{"formula": "otherwise clean silicon(111)-2×2 with adatoms", "case": "reaction Cl* + H* → HCl(g) (recombinative desorption) at an adatom and the nearest rest atom (Si-Cl and Ge-H), lateral cell area of 1.54 nm²", "xc": "r2SCAN+rVV10", "remark": "not checked against measurements", "reaction energy ΔEr to the isolated products [eV]": 2.22, "reaction energy ΔE before by-product desorption, products adsorbed [eV]": 1.89, "product desorption energy [eV]": 0.33}
{"formula": "bare W(110) slab", "case": "reaction Ta(NtBu)(NMe2)3 → C10H26N4Ta* + H* (by C-H scission; Ta(NtBu)(NMe2)3 = (tert-butylimido)tris(dimethylamido)tantalum) at a full inhibitor layer of (dimethylamino)trimethylsilane (bound by SiMe3(NMe2) → SiC5H14N* + ½ H2; 2.0 per nm²), slab cell with a surface area of 1.48 nm²", "xc": "r2SCAN+rVV10", "remark": "the inhibitors move aside, over an unknown barrier", "atoms-in-molecules (AIM) charge of the reacting C atom at the transition state [e]": 0.14, "atoms-in-molecules (AIM) charge of the reacting H atom at the transition state [e]": -0.14}
{"formula": "amorphous Si3N4, surface groups: 4.3 NH2/nm² + 4.3 NH/nm²", "case": "reaction [C8H17O3P]H* + RuO4 → [C8H17O3P]ORuO2(OH)* at a full inhibitor layer of octylphosphonic acid (bound by OctPO3H2 + NH2* → PC8H18O3* + NH3; 4.3 per nm²), less one molecule per cell,, 1.16 nm² surface unit cell, gas-phase pressure of 10 Pa", "xc": "transition-state theory on HSE06-D3(BJ)//r2SCAN+rVV10", "remark": "not checked against measurements; an unconfirmed saddle; its edge-sharing tetrahedra may be unusually reactive; its electronic state is in doubt; one patch of a glass that a learned potential made; the reference layer relaxed to a lower form; the slab has a lower form; with estimated vibrations", "activation energy for reaction out of the adsorbed state from the Arrhenius equation at 250 °C [eV]": 0.88, "log10 of the forward rate constant from the adsorbed state (s⁻¹) at 250 °C": 3.5, "log10 of the back-reaction rate constant in s⁻¹ at 250 °C": -12.6, "log10 γ (γ = reaction probability per collision) at 250 °C": -9.4}
{"formula": "Ir (354)", "sg": "Fm-3m", "case": "unreconstructed (111) vicinal", "experiment": "Ir (fcc, Fm-3m): work function = 5.3 eV (polycrystal)", "xc": "r2SCAN+rVV10 on rescaled PBEsol geometries", "remark": "not checked against measurements", "work function Φ [eV]": 5.36}
{"formula": "polar orthorhombic Hf0.5Zr0.5O2 (space group 29) with cation-site La at 6.25% and compensating O vacancies on 1.56% of the O sublattice", "case": "film orientation (111), -3% biaxial strain, single quasi-random Hf15Zr15La2O63 supercell, lowest unconstrained path located for switching 32 formula units", "xc": "HSE06 on r2SCAN+rVV10 geometries", "remark": "not checked against measurements", "activation barrier for ferroelectric switching [meV per formula unit]": 33.7}
{"formula": "wurtzite AlN with Mg on 12.5% of the cation sites and Hf on 12.5% of the cation sites", "case": "stress-free, one quasi-random Al36Mg6Hf6N48 cell, single domain", "xc": "HSE06", "remark": "the same calculation in r2SCAN+rVV10 missed its lab check", "piezoelectric strain coefficient d33 [pm/V]": 15.8, "piezoelectric strain coefficient d31 [pm/V]": -5.6, "piezoelectric strain coefficient d15 [pm/V]": -2.4, "substrate-clamped piezoelectric response d33,f along c [pm/V]": 10.20}
{"formula": "interstitial H in loosely packed, low-density amorphous InGaZnO4 (5.24 g/cm³)", "case": "S6 (168-atom structural model)", "xc": "DD-PBE0 + transition-state theory with r2SCAN prefactors", "remark": "a learned potential made the glass; the activation energy is too high, to judge by measurements", "activation energy Ea for diffusion of the defect with charge +1 between 100 and 400 °C [eV]": 1.42, "lg(D0 / cm² s⁻¹), charge state +1, Arrhenius fit over 100–400 °C": -1.6}
{"formula": "Cl on O's site in amorphous In-Zn oxide (In:Zn = 1:1)", "case": "at an O site originally bonded to Zn at 1.96 Å, In at 2.09 Å, In at 2.14 Å, Zn at 2.22 Å", "xc": "r²SCAN", "remark": "a learned potential made the glass; not checked against measurements; one site in one model; in a larger cell the conduction band may take its electrons; includes a lasting rearrangement of the glass", "(+1/-1) charge transition level below the CBM [eV]": -1.32}
{"formula": "CHNH2 on Al/Sc-terminated Al3Sc(111)", "xc": "rev-vdW-DF2", "remark": "this method missed its lab check", "formation energy taking CH4(g), NH3(g) and H2(g) as reference states [eV]": 0.67}
{"formula": "breaking of the Si-N bond by H2PO4⁻(aq) in SiN_x modeled as the cluster Si(OH)3-NH2", "case": "3 additional explicit H₂O, etchant at 1 mol L⁻¹, associative reaction path", "xc": "r2SCAN-D4/SMD//B3LYP-D4", "remark": "this method missed its lab check", "free energy of the pre-reaction complex with respect to the isolated reactants at 25 °C [kJ/mol]": -4.5, "activation free energy from the separated reactants to the first transition state (Si–O bond formation) at 25 °C [kJ/mol]": 8.1, "relative Gibbs energy of the intermediate adduct (25 °C, separated reactants taken as zero) [kJ/mol]": -41.9, "ΔG_TS2 relative to the free reactants (Si-N breaking, T = 25 °C) [kJ/mol]": -14.0, "Gibbs free energy of the product complex relative to the separated reactants at 25 °C [kJ/mol]": -65.9}
{"formula": "rutile SnO2", "sg": "P4_2/mnm", "case": "Al dopant on a Sn site (AlSn), global-minimum configuration found for each charge state", "xc": "DD-r2SCAN", "remark": "not checked against measurements", "lowest diagonal component of the elastic dipole tensor in its principal axes, for charge state -1 and a Fermi level at the valence band edge (positive if it swells the crystal) [eV]": -14.4, "middle eigenvalue of the elastic dipole tensor, charge state -1, EF at the valence band maximum (positive for lattice expansion) [eV]": -10.0, "largest principal elastic dipole component, q = -1, Fermi level referenced to and set at the VBM (positive sign for lattice dilation) [eV]": -8.2}
{"formula": "the gas-phase ligand exchange MoI4 + BH3 → MoHI3 + BH2I", "xc": "r2SCAN-D4//ωB97X-D3(BJ)", "remark": "not checked against measurements", "ΔH_rxn at 298 K [kJ/mol]": 55.2}
{"formula": "amorphous In-Ga oxide (In:Ga = 1:2)", "case": "O atom (bonded to 1 In and 2 Ga; 3.13 Å from the defect) at an O vacancy (charge 0; the missing O was bonded to 1 In and 2 Ga; nearest metals Ga at 1.4 Å, Ga at 2.0 Å, In at 2.1 Å, Ga at 3.4 Å and Ga at 3.4 Å)", "xc": "LAK on r2SCAN geometries", "remark": "such values missed their lab check; a learned potential made the glass", "¹⁷O C_Q [MHz]": 5.44}
{"formula": "amorphous SiO2 with 4.1 OH per nm²", "case": "reaction C11H19O2* + H* → Hthd at a full inhibitor layer of 2,2,6,6-tetramethyl-3,5-heptanedione (enol) (bound by Hthd + OH* → C11H19O2* + H2O; 1.4 per nm²), 1.45 nm² cell", "xc": "transition-state theory on optB88-vdW//r2SCAN+rVV10", "remark": "r2SCAN+rVV10 missed its lab check on layers' densities and losses; one patch of a glass that a learned potential made; the loss may only thin the layer; the reference surface relaxed to a lower form; the slab has a lower form", "log10 of the site-normalized net reaction rate in s⁻¹ at 150 °C, with competing channels neglected": -22.9, "log10 of the site-normalized net reaction rate in s⁻¹ at 250 °C, with competing channels neglected": -14.9, "log10 of the site-normalized net reaction rate in s⁻¹ at 350 °C, with competing channels neglected": -9.6, "log10 of the site-normalized net reaction rate in s⁻¹ at 450 °C, with competing channels neglected": -5.8}
{"formula": "gas-phase dissociative ionization e⁻ + SiMe2(NHtBu) → SiMe2⁺ + NHtBu + 2 e⁻", "xc": "r2SCAN-D4//ωB97X-D3(BJ)", "remark": "not checked against measurements", "thermochemical threshold at 0 K [eV]": 10.76}
{"formula": "polar orthorhombic HfO2 (space group 29) with cation-site Ca at 3.12% and compensating O vacancies on 1.56% of the O sublattice", "case": "ε_biax = 0%, (111) film, one Hf31CaO63 SQS, monodomain, axes: 1 long, 3 along P (P = 0 in fluorite)", "xc": "r²SCAN", "remark": "not checked against measurements", "d33,f (clamped film, out-of-plane) [pm/V]": -2.14}
{"formula": "surface reaction SiH2OCH(CH3)2(ad) → CH3CH(CH3)O(ad) + SiH2(ad) on Si-terminated TiSi2(021) (C49 phase, axis order a < c < b)", "xc": "optB88-vdW//rev-vdW-DF2", "remark": "not checked against measurements", "ΔE of reaction with adsorbates at infinite separation [eV]": -0.35}
{"formula": "Cl substituting for Rh at the Σ3 (112)[1-10] symmetric tilt grain boundary in RhAl with the CsCl structure", "case": "Γ = 1/0.87 atoms/nm²", "xc": "PBEsol", "remark": "not checked against measurements", "lowest segregation energy, referenced to a substitutional site in bulk RhAl (negative values favour segregation) [eV]": -1.49}
{"formula": "P21/c monoclinic Hf0.5Zr0.5O2 with 3.12% La and 3.12% Sc cation-site substitution and 1.56% compensating O-site vacancies", "case": "cell and ions relaxed to zero stress, single Hf15Zr15LaScO63 SQS cell", "xc": "r²SCAN", "remark": "not checked against measurements", "calculated band gap (counting any defect levels) [eV]": 4.04}
{"formula": "reaction cyclo[CH2CH2CH2CHCHCH]* → chd* + H* on Si-terminated Mo3Si(110)", "case": "chd: 1,3-cyclohexadiene", "xc": "r2SCAN+rVV10//rev-vdW-DF2", "remark": "not checked against measurements", "ΔE of reaction with adsorbates at infinite separation [eV]": 0.47}
{"formula": "gas-phase protolysis MoO2Br2 + CH3CH(CH3)OH → MoO2(CH3CH(CH3)O)Br + HBr", "xc": "transition-state theory with Eckart tunneling on ωB97M-V//ωB97X-D3(BJ)", "remark": "this method missed its lab check on rates", "log10 per-collision reaction probability (HPL, 100 °C)": -9.4, "log10 per-collision reaction probability (HPL, 200 °C)": -8.8, "log10 per-collision reaction probability (HPL, 300 °C)": -8.3, "log10 per-collision reaction probability (HPL, 400 °C)": -8.0}
{"formula": "aqueous [NbO(H2PO4)(OH)2(H2O)2]", "case": "octahedral, singlet, ligand bound by 1 phosphoryl O, protonated at phosphoryl O ×2; ligand, in any protonation state: phosphate", "xc": "B3LYP-D4/C-PCM with 12 explicit outer waters", "mean Nb–O_phosphoryl distance [Å]": 2.085, "mean Nb–oxo bond distance [Å]": 1.753, "mean bond length ⟨Nb–OH⟩ [Å]": 1.942, "d_avg(Nb–OH₂) [Å]": 2.280, "hydrogen-bond number NHB (donor: solute, acceptor: outer waters)": 5, "number of HOH···solute hydrogen bonds from the outer waters": 5}
{"formula": "NiSi", "sg": "Pnma", "case": "free-standing 0.17 nm thick (010) film, 1 atomic layer, 300 K, current along [001]", "xc": "RPBE on rescaled r2SCAN geometries", "remark": "not checked against measurements; as cut, the layer is separate chains rather than a bonded sheet; partly reconstructed from the ideal cut", "ballistic-limit G/W (chemical potential shift Δμ = -0.2 eV) [G₀/nm]": 2.75, "ballistic-limit G/W (chemical potential shift Δμ = -0.1 eV) [G₀/nm]": 2.27, "ballistic-limit G/W (chemical potential shift Δμ = +0.1 eV) [G₀/nm]": 1.04, "ballistic-limit G/W (chemical potential shift Δμ = +0.2 eV) [G₀/nm]": 0.832}
{"formula": "the gas-phase dissociation Au(NH3) → Au + NH3", "xc": "ωB97M-V//ωB97X-D3(BJ)", "remark": "not checked against measurements", "dissociation energy at 0 K [eV]": 0.46}
{"formula": "single tungsten atom on the (111) face of platinum", "xc": "r2SCAN+rVV10", "remark": "the program warned about an electronic state", "energy change on exchange with a surface atom [eV]": -2.166}
{"formula": "an extra In atom in amorphous SiO2", "case": "charge +1, mean over cells", "xc": "r²SCAN", "remark": "a learned potential made the glass", "Bader charge of In at the transition state of migration [e]": 0.91, "total spin moment at the transition state (TS) of the hop [μB]": 0, "distance from In to its nearest atom at the transition state of migration [Å]": 2.52, "E_strain of the glass (transition state of migration) [eV]": 0.54}
{"formula": "o-HfO2", "sg": "Pca2_1", "case": "Cd dopant on a Hf site (CdHf)", "xc": "r²SCAN", "cadmium Bader net charge at a total defect charge of 0 [e]": 1.35, "cadmium Bader net charge at a total defect charge of -2 [e]": 1.37}
{"formula": "rock salt Al0.83Sc0.17N with La on 2.08% of the cation sites", "case": "stress-free, one quasi-random Al39Sc8LaN48 cell", "xc": "PBEsol", "remark": "the same calculation in r2SCAN+rVV10 missed its lab check", "relative energy (wurtzite phase = 0) [meV per formula unit]": 179.7}
{"formula": "the gas-phase dissociative electron attachment e⁻ + Mg(iPr-amd) → Mg + iPr-amd⁻", "case": "iPr-amd: N,N'-diisopropylacetamidinato", "xc": "B2GP-PLYP-D3(BJ)//ωB97X-D3(BJ)", "remark": "not checked against measurements", "thermochemical threshold at 0 K [eV]": 0.69}
{"formula": "interstitial molecular O2 in amorphous gallium zinc oxide (Ga:Zn = 1:1)", "case": "charge -2, as a peroxide ion, with O bonded to Ga at 1.99 Å, Zn at 2.21 Å, and O bonded to Ga at 1.85 Å, Zn at 2.00 Å, Zn at 2.44 Å", "xc": "r²SCAN", "remark": "a learned potential made the glass", "oxygen–oxygen bond length [Å]": 1.481, "ω_max of the defect (harmonic, host fixed) [cm^-1]": 904, "mean Bader charge on those oxygen atoms [e]": -0.72}
{"formula": "Si28B6P4O75 glass (a borophosphosilicate with Si, B and P in the atomic proportions 14:3:2)", "case": "reaction P-O + H2O → P-OH + H-O of one molecule with one P-O bond, at one 1.58 Å bond picked for a low product, with the attacked P bonded to 4 O, and the leaving O to 1 P and 1 Si at an angle of 122° to the bond, in the product", "xc": "r2SCAN+rVV10", "remark": "the glass is a bond-switching model; other bonds change too", "net atomic charge on the attacked P (Bader) [e]": 3.81, "Bader charge on the leaving O atom [e]": -1.42, "Bader charge of the oxygen from the molecule [e]": -1.43, "Bader charge q(H) of the transferred atom [e]": 0.64}
{"formula": "splitting of CH2CCH2* into co-products CH2C* and CH2* on the (111) face of copper", "xc": "rev-vdW-DF2", "remark": "this method missed its lab check", "ETS − EIS, with the adsorbed reactant as initial state [eV]": 1.29, "transition-state energy referenced to the vapor-phase reactant [eV]": 0.66}